DFT results

At the PBEsol level, HgSnAsSb (R3m) shows a N(E) within ~0.2 eV of E$_{F}$ of 0.119 states/eV per atom, an arithmetic mean of the Voigt and Reuss shear moduli of 15.96 GPa, a Young's modulus (Voigt–Reuss–Hill average) of 42.87 GPa, an elastic constant C$_{11}$ of 81.44 GPa, an elastic constant C$_{12}$ of 44.15 GPa and an elastic constant C$_{13}$ of 22.82 GPa. According to r2SCAN, intermetallic TiCu$_{4}$Al$_{3}$ (P4/mmm) has a N(E) within ~0.2 eV of E$_{F}$ of 0.308 states/eV per atom. At the HISS level, TiNbGa2As2 (P4mm) shows a N(E) within ~0.2 eV of E$_{F}$ of 0.320 states/eV per atom. At the AM05 level, intermetallic CuSn (P6/mmm) shows a N(E) within ~0.2 eV of E$_{F}$ of 0.392 states/eV per atom. At the HSE06 level, intermetallic Pt$_{2}$Ga$_{2}$Al (P-3m1) shows a N(E) within ~0.2 eV of E$_{F}$ of 0.161 states/eV per atom. According to PBEsol, La$_{2}$Ag$_{3}$AuSi$_{4}$ (lanthanum silver gold silicide) (C222) (P = 4.5 GPa) has a N(E) within ~0.2 eV of E$_{F}$ of 0.241 states/eV per atom. At the r2SCAN+SOC level, FeCoS$_{2}$ (iron cobalt sulfide) (P-4m2) shows a N(E) within ~0.2 eV of E$_{F}$ of 0.371 states/eV per atom. At the r2SCAN level, ordered W$_{1.5}$Mo$_{1.5}$Rh (P-4m2) (remark: doubtful) shows a N(E) within ~0.2 eV of E$_{F}$ of 1.042 states/eV per atom.